First-principles data

vanadium aluminum oxide VAlO<sub>3</sub> (R-3, No. 148), (0001) facet, 4.5 Å thin film
functional: PET-OMat-S (machine-learned potential)
surface energy σ: 1.38 J/m^2

InGaAsSb (P3m1), (11-20) surface, 8.6 Å film
functional: r²SCAN
remark: doubtful: it includes the strain energy of another functional's geometry
surface energy σ: 0.29 J/m^2

CaF2-type cobalt disilicide(111), 12.3 Å thin film
functional: GGA-PBE
remark: doubtful: it includes the strain energy of another functional's geometry
surface energy σ: 1.49 J/m^2

Al<sub>4</sub>PAs<sub>3</sub> (Amm2, No. 38)
functional: GGA-PBEsol
polycrystalline P-wave velocity: 6.204 km s⁻¹
isotropic aggregate V<sub>S</sub>: 3.478 km s⁻¹
Debye characteristic temperature from elastic data: 409.5 K

lanthanum ruthenium phosphide LaRu<sub>2</sub>P<sub>2</sub> (I4/mmm, No. 139), (101) facet, 7.5 Å thin film
functional: PBE+rVV10L
density of electronic states g(E) within roughly 0.2 eV on either side of the Fermi level: 0.766 states/eV per atom

intermetallic RuIr (R-3m, No. 166)
functional: PET-OMAD-S (machine-learned potential)
average volume per atom: 13.7 Å3/atom

Cu4Al3 (R-3m), (11-20) surface, 6.7 Å film
functional: r²SCAN
density of electronic states g(E) within roughly 0.2 eV on either side of the Fermi level: 0.314 states/eV per atom

tungsten ditelluride (WTe<sub>2</sub>), 2D form
functional: GGA-PBE
VBM depth below vacuum: 4.68 eV

magnesium zinc tin oxide MgZnSn<sub>2</sub>O<sub>6</sub> (R3, No. 146)
functional: GGA-PBE
low-frequency dielectric constant: 13.8

ScInN2 (C2/m)
functional: LDA
remark: without LO-TO splitting
ω<sub>max</sub>(Γ): 598 1/cm

ZrSn<sub>3</sub>AsTe<sub>7</sub> (R-3m, No. 166), middle impurity pair
functional: PET-OMat-S (machine-learned potential)
defect–defect interaction energy (negative if attractive): -0.043 eV

D022 vanadium trialuminide(100), 9.4 Å thin film
functional: GGA-PBE
density of electronic states g(E) within roughly 0.2 eV on either side of the Fermi level: 0.644 states/eV per atom

LaTaO4 (C2/m), (110) surface, 7.7 Å film
functional: GGA-PBEsol
computed VBM–CBM gap: 4.24 eV

CdMg3S3Se (R3m)
functional: PET-OMAD-S (machine-learned potential)
average volume per atom: 23.9 Å3/atom

SnGe<sub>3</sub>C<sub>4</sub> (Pm, No. 6), Li-on-Ge substitution (site 1 of 3), 1 in every 12 substituted
functional: GGA-PBEsol
remark: doubtful: it includes the strain energy of another functional's geometry
energy of substitution: 0.77 eV

titanium osmium phosphide TiOsP (P31m, No. 157), neutral P vacancy (next to 6 Os and 3 Ti), supercell size: 27 atoms
functional: SCAN
density of electronic states g(E) within roughly 0.4 eV on either side of the Fermi level: 0.464 states/eV per atom

intermetallic Pt<sub>3</sub>Fe (P4/mmm, No. 123)
functional: GGA-PBE
density of electronic states g(E) within roughly 0.4 eV on either side of the Fermi level: 0.949 states/eV per atom
maximum atom-resolved spin moment: 3.350 μB
observed: Pt3Fe (Cu3Au type, Pm-3m): ordered moment = 3.3 μB (for Fe, atomically ordered, neutron diffraction)

(11-20)-oriented rhombohedral gallium vanadium carbide GaVC2 surface (R3m, no. 160), slab thickness = 9.9 Å
functional: LDA
conduction band minimum below the vacuum level: 4.18 eV

Ti2GaC MAX phase (P63/mmc)
functional: GGA-PBEsol
density of electronic states g(E) within roughly 0.4 eV on either side of the Fermi level: 0.375 states/eV per atom

titanium chromium oxide TiCrO<sub>4</sub> (Cmmm, No. 65), (010) facet, 6.5 Å thin film
functional: GGA-PBE
magnetic moment per atom: 0.33 μ_B/atom

niobium tungsten molybdenum carbide NbW<sub>2</sub>Mo<sub>2</sub>C<sub>5</sub> (P3m1, No. 156), Fe-on-W substitution (site 2 of 2), 1 in every 8 substituted
functional: r²SCAN
lattice parameter a: 2.926 Å
lattice constant c: 14.15 Å
average distance from the dopant site to its 6 nearest neighbors: 2.159 Å
lattice volume change on a per-atom basis: -0.990 %

SnSSe (C2/m, No. 12)
functional: PBE+D3(BJ)
average spacing between adjacent layers: 5.944 Å

gallium bismuthide (GaBi), thin (110)-oriented layer, roughly 11 angstroms thick
functional: GGA-PBE
remark: doubtful
density of electronic states g(E) within roughly 0.2 eV on either side of the Fermi level: 0.051 states/eV per atom

magnesium zinc chloride MgZnCl<sub>4</sub> (C2/m, No. 12), 2D form, 2 ML
functional: PBEsol+D3
effective mass of electrons: 0.90 m0